First-principles data

Within r²SCAN ΔSCF on r²SCAN+rVV10 geometries, an O atom (in a molecule with no bond to the surface; bonded to C; accepting 2 H bonds from O) of intact adsorbed acetylacetone (enol) on OH-terminated amorphous SiO₂ (4.1 OH nm⁻²) (surface coverage 0.69 nm⁻²) (remark: not checked against measurements; one small patch, and a learned potential made the glass; the surface is metastable, as it has a lower form) is found to have an O 1s binding energy shift relative to O bonded to C in gas-phase acetylacetone of 0.42 eV, an initial-state part of the O 1s shift (relative to O bonded to C in gaseous Hacac) of 1.19 eV and a final-state (screening) part of the O 1s shift (relative to O bonded to C in gaseous Hacac) of -0.77 eV.

Within r²SCAN ΔSCF on HSE06 geometries, an O atom (bonded to 2 Si at 1.60 to 1.61 Å with an angle of 166°; 2.5 Å from the defect's centre; 0.4 Å into the amorphous SiO2 from the interface) at interstitial O (charge 0; 0.3 Å into the Si0.75Ge0.25 from the interface) in a stack of SiO₂/strained-Si₀.₇₅Ge₀.₂₅(110) (in-plane lattice constant of Si) (remark: atoms' shifts narrowly missed their lab check; one small model of the interface) is found to have an O 1s chemical shift from the average binding energy in the bulk-like region of the amorphous SiO₂ in the absence of the defect of -0.79 eV.

An O atom (neighbours Ga at 1.91 Å (which has 4 O), Ga at 2.01 Å (4 O), Zn at 2.07 Å (5 O), In at 2.16 Å (5 O); 2.56 Å from the defect) at an O vacancy holding one H (charge +1; as H on metal; the missing O was bonded to 3 In and 1 Ga; nearest metals Ga at 1.9 Å, In at 2.2 Å, In at 2.4 Å, In at 2.6 Å and Ga at 3.6 Å) in amorphous-phase InGaZnO₄ was studied in HSE06 ΔSCF on r²SCAN geometries (remark: not checked against measurements; a learned potential made the glass; without the cell's charged background, about 0.2 eV higher per unit of positive charge), where its O 1s BE shift vs. mean O BE of the defect-free film equals 0.88 eV.

An O atom (in C8H8O2Ru; bonded to C; one of 2 alike) of reacted tricarbonyl(1,3-cyclohexadiene)ruthenium (split into C8H8O2Ru (on Cu) and CO (on Cu)) on bare Cu(111) (coverage 1.14 per nm²) was studied in r²SCAN ΔSCF on r²SCAN+rVV10 geometries (remark: not checked against measurements; other products may be lower), where its core-level O 1s binding-energy shift (relative to O bonded to C in gaseous Ru(chd)(CO)3, after adding the adsorbate-free surface's work function) equals -2.31 eV, its initial-state part of the O 1s shift (relative to O bonded to C in gaseous Ru(chd)(CO)3, after adding the adsorbate-free surface's work function) equals 0.13 eV and its final-state (screening) part of the O 1s shift (relative to O bonded to C in gaseous Ru(chd)(CO)3, after adding the adsorbate-free surface's work function) equals -2.44 eV.